LDA predicts that a sheet of ordered ReS0.5Se1.5 (space group P-1) (1-layer slab) has an IP of 5.54 eV.
GGA-PBEsol gives a (010) slab of BiGaO3 (space group Pmc21) (17.6 Å thick film) an IP of 5.33 eV.
sX-LDA predicts that a (11-20) slab of SrPb2Te3 (space group P-3m1) (6.9 Å thick film) has an IP of 4.54 eV.
HSE predicts that a (100) slab of Cs2PtHgBr6 (space group I4/mmm) (3.9 Å thick film) has an IP of 6.27 eV.